Simulation summary

crystal & system & theory & remark & Co 2p3/2 binding energy (referenced to the Fermi level, calibrated to one measured line) [eV] \\
\hline
bare Co(0001) & surface Co atom (bonded to 9 Co, and to As of the adsorbate; 0.1 Å above the adsorbate-free surface's top heavy atom) beside intact adsorbed AsH3, coverage 1.19 per nm² & r²SCAN ΔSCF on r²SCAN+rVV10 geometries & its lab check passed, but had no case like this; its calibration, in a metal, may not carry over; at best metastable, as a reacted form is lower; about the mean of a spin-split line & 778.38 \\
Ru(0001), with a quarter layer of O in hcp hollows (2×2) & Co atom (in C12H9Co2O6; bonded to 5 C) of reacted dicobalt hexacarbonyl tert-butylacetylene (split into C12H9Co2O6 (on O and Ru) and H (on Ru)), coverage 0.57 per nm² & r²SCAN ΔSCF on r²SCAN+rVV10 geometries & its lab check passed, but had no case like this; its calibration, in a metal, may not carry over; other products may be lower; less sure for a transition metal in a compound & 779.17 \\
clean Si-Co-Si trilayer-terminated CoSi2(111) & surface Co atom (bonded to 7 Si, and to Si of the adsorbate; 0.4 Å below the adsorbate-free surface's top heavy atom) beside reacted SiBr4 (split into Br2Si (on Co and Si) and 2 × Br (on Co and Si)), at a coverage of 0.91/nm² & RPBE ΔSCF on r²SCAN+rVV10 geometries & its lab check passed, but had no case like this; its calibration, in a metal, may not carry over; other products may be lower & 778.67 \\